DFT results

According to PBE, MnBa2SbO6 (I4/mmm) has a ρ_calc of 6.58 g/cm3, an E_compound − E_competing phases of 67 meV/atom, a cohesive energy per atom of 5.03 eV per atom and a N(EF) of 0.02 per eV per atom.
At the r²SCAN+rVV10 level, potassium hexachloroplumbate(IV) (Fm-3m) shows a ρ_calc of 3.29 g/cm3, an E_compound − E_competing phases of 15 meV/atom and a cohesive energy per atom of 3.01 eV per atom.
When PbS (Fm-3m) is measured, the cohesive energy is 570 kJ/mol, or 2.95 eV per atom (heats of formation). When PbS (galena, Fm-3m) is measured, the density is 7.58 g/cm³ (specific gravity). At the r²SCAN level, lead sulphide (R3m) shows a ρ_calc of 4.76 g/cm3, an E_compound − E_competing phases of 125 meV/atom and a cohesive energy per atom of 3.43 eV per atom.
At the r²SCAN+rVV10 level, PtBe2Rb2Se4 (Cmc21) (spin-restricted) shows a ρ_calc of 5.39 g/cm3 and a cohesive energy per atom of 3.92 eV per atom.
According to PBE, W5Pd4Si4 (I4/m) has a ρ_calc of 12.51 g/cm3, a cohesive energy per atom of 5.98 eV per atom and a N(EF) of 0.53 per eV per atom.
According to r²SCAN+U, FeCuLa2O6 (R-3) has a ρ_calc of 6.82 g/cm3.
According to r²SCAN+rVV10, Zr2NBr2 (R-3m) has a ρ_calc of 6.02 g/cm3, a cohesive energy per atom of 5.64 eV per atom and a N(EF) of 0.26 per eV per atom.
At the r²SCAN+rVV10 level, Sn2KCl5 (I4/mcm) shows a ρ_calc of 3.50 g/cm3, an E_compound − E_competing phases of -15 meV/atom and a cohesive energy per atom of 3.32 eV per atom.